First-principles data

| formula | space group | case | functional | remark | work function [eV] | experimental value |
|---|---|---|---|---|---|---|
| FeCo3Ge | Cmcm | (010) surface, 14.1 Å film | HSE06 | doubtful | 4.02 | - |
| TiSiNbGe₃(100) surface | C2 | 8.6 Å film | r2SCAN | - | 4.38 | - |
| Cu₂RhHf₃(101) surface | P4/mmm | 9.2 Å film | r2SCAN | - | 3.88 | - |
| Heusler HfPd2Al | Fm-3m | (110) surface, 4.5 Å film | r2SCAN | - | 4.09 | - |
| ZnBa₂(110) surface | I4/mmm | 5.7 Å film | PBEsol | - | 2.46 | - |
| Co (cobalt) | P6/mmm | (0001) surface plane, 11.2 Å film | optPBE-vdW | - | 5.00 | Co (P63/mmc): work function = 5.2 eV (single crystal, (0001) face, angle-resolved photoemission) |
| YMg₂As₂ | - | (112̄0)-oriented film, about 11 Å thick (on the ordered crystal's own axes), with Al for the outermost Mg | TASK | - | 3.76 | - |
| BSi₂As(110) surface | I4̄2d | 9.0 Å film | vdW-DF3-opt2 | - | 4.74 | - |
| Ta2VRu5 | Pbam | (100) surface, 13.3 Å film | PBEsol | - | 4.17 | - |
| Al₃CuAg₄(110) surface | P2/m | 7.4 Å film | PBEsol | - | 4.56 | - |
| AlFeMnMo(110) surface | F4̄3m | 4.1 Å film | rev-vdW-DF2 | - | 4.96 | - |
| SnIrCa(101̄0) surface | P6̄2m | 6.2 Å film | PBEsol | - | 3.16 | - |